First-principles data

r2SCAN gives the (010) ordered Sn0.5Ge0.5Te surface in Cm (8.6 Å thick) a surface energy γ of 0.24 J m-2. vdW-DF2 predicts that In3Bi2SbS6 in Cm has a volume of 30.6 Å3/atom. r2SCAN predicts that a neutral native O interstitial in ordered Mg0.5Zn0.5Ga2O4 in C2/m (supercell size: 28 atoms, reference: pure elements) has an E_form of 2.59 eV. PBEsol predicts that a neutral Fe vacancy in FePt2Ni in P4mm (32-atom cell) has an average outward relaxation of the first-neighbor shell around the defect of -0.035 angstrom and a maximum atomic displacement in the host lattice of 0.055 angstrom. r2SCAN gives Ti2TaMo3 in P3m1 a volume of 16.1 Å3/atom. r2SCAN gives a neutral Ti-on-Pt antisite (site 3 of 3) in Ti2RuPt5 in Pbam (supercell of 32 atoms) an average outward relaxation of the first-neighbor shell around the defect of 0.000 angstrom and a maximum atomic displacement in the host lattice of 0.154 angstrom. r²SCAN+D3(BJ) gives ThOPo in P4/nmm an electron effective mass m* of 0.46 mₑ. LDA predicts that Fe12Co3Ni in Pm-3m has a K0 of 228 GPa. PBEsol predicts that the (10-11) surface of α-quartz GeO2 in P3121 (6.9 Å film) has a conduction band minimum below the vacuum level of 6.03 eV. PBEsol predicts that ScTi3AsP in Amm2 has a formation enthalpy of -1.06 eV atom⁻¹. BEEF-vdW predicts that a neutral Al-on-Zn antisite (site 1 of 3) in Sr2Zn4AlGe3 in P-4m2 (supercell size: 30 atoms, reference: pure elements) (remark: doubtful: it includes the strain energy of another functional's geometry) has an E_form of 0.10 eV. r2SCAN gives the (010) surface of SrMg5Pd2 in Immm (8.2 Å film) a mean nearest-neighbour (NN) spacing of 2.751 angstrom, a vertical distance between the film's topmost and bottommost nuclei of 6.987 angstrom and a minimum distance between any two atoms of 2.596 angstrom. WC predicts that the (010) surface of LaCoAl in C2/m (8.9 Å film) has a DOS near EF (about ±0.2 eV) of 0.813 states/eV per atom. r2SCAN predicts that Nb substituting for Zn in stannite Cu2ZnGeS4 in I-42m (1 in 5) has an energy of substitution of 1.49 eV. SOGGA predicts that an In-on-Mg substitution in MgScZrIr in F-43m (1 in every 8 substituted) has a theoretical gap between the highest occupied and lowest unoccupied levels of 0.000 eV. LDA gives a neutral As vacancy defect (site 3 of 4) in a sheet of SiAs2 (48-site supercell, μ_As at the As-rich limit) (remark: doubtful: it includes the strain energy of another functional's geometry) an E_form of 1.91 eV. rev-vdW-DF2 predicts that a neutral Ga vacancy defect (site 6 of 6) in ordered GaTe0.5Se0.5 in P3m1 (supercell of 36 atoms) has a theoretical gap between the highest occupied and lowest unoccupied levels of 0.000 eV. vdW-DF-cx predicts that the (101) CaNi2Cu4 surface in I4/mmm (11.3 Å thick) has a DOS near EF (about ±0.2 eV) of 0.547 states/eV per atom. HSE06 gives the (010) surface of Ca2Ir2InSn3 in Cm (10.8 Å film) (remark: doubtful: it includes the strain energy of another functional's geometry) a surface energy γ of 1.20 J m-2. r2SCAN gives MgZrAu6 in C2/m a DOS near EF (about ±0.4 eV) of 0.348 states/eV per atom. PET-OMat-S (machine-learned potential) predicts that VPd5 in Cmmm has a K0 of 173 GPa. rev-vdW-DF2 gives a two-dimensional (2D) nanosheet of HfTe2 in R-3m (2L) (remark: doubtful) an E_vac − EF of 4.93 eV. BEEF-vdW gives a Fe-on-Co substitution (10-fold site) in ordered CoNiGe0.5Si1.5 in Pm (1 in every 8 substituted) a DOS near EF (about ±0.4 eV) of 0.371 states/eV per atom, a spin polarization ratio near the Fermi energy of -4.76 %, a net μ_spin per cell of 0.920 μ_B and a largest local magnetic moment (spin contribution) of 0.669 μ_B. r²SCAN+rVV10 gives a Mo-on-Sn substitution in alpha-SnO (1 in every 16 substituted) an energy of substitution of 2.05 eV.